Calculated properties

At the r2SCAN level, orthorhombic Ir1 Mo2 Re1 Ta4 (space group Pmmm) (remark: doubtful: the cell and its end members may not have kept one structure) shows an energy of mixing from Ta4Mo3Ir and Ta4Re3Ir in the Pmmm structure of -41.59 meV/atom.